First-principles data

Mg–P pair (neutral atoms, isolated), lowest electronic state found, relative to the separate atoms
functional: scalar-relativistic CCSD(T)
remark: not checked against measurements
E_int at R = 0.9 Å: 70.43 eV
E_int at R = 1 Å: 48.10 eV
E_int at R = 1.1 Å: 33.96 eV
E_int at R = 1.2 Å: 24.48 eV
E_int at R = 1.3 Å: 17.76 eV
E_int at R = 1.4 Å: 12.81 eV

an isolated pair of neutral P and Y atoms, lowest electronic state found, relative to the separate atoms
functional: scalar-relativistic r2SCAN
remark: not checked against measurements
E_int at R = 1.8 Å: 1.066 eV
E_int at R = 2 Å: -2.090 eV
E_int at R = 2.2 Å: -3.193 eV

Y–Ta pair (neutral atoms, isolated), lowest electronic state found, relative to the separate atoms
functional: scalar-relativistic ωB97M-V
remark: not checked against measurements
E_int at R = 0.8 Å: 584.0 eV
E_int at R = 0.9 Å: 358.7 eV
E_int at R = 1 Å: 222.9 eV

an isolated pair of neutral Ru and Hg atoms, lowest electronic state found, relative to the separate atoms
functional: scalar-relativistic Hartree-Fock
remark: not checked against measurements
E_int at R = 0.9 Å: 449.6 eV
E_int at R = 1 Å: 280.3 eV
E_int at R = 1.1 Å: 180.5 eV
E_int at R = 1.2 Å: 119.4 eV
E_int at R = 1.3 Å: 80.61 eV
E_int at R = 1.4 Å: 55.24 eV